DFT results

Formula; Symmetry; System; Functional; Remark; Migration barrier (along [010]) [eV]; Migration barrier (in all three dimensions) [eV]; Solution energy at the highest saddle (against bulk Ti) [eV]
Ni₂Si; Pnma; titanium diffusing interstitially, b is the shortest and c the longest lattice vector; r²SCAN; "not checked against measurements; the whole cell distorts, so it may depend on the cell's size"; 1.45; 1.97; 4.34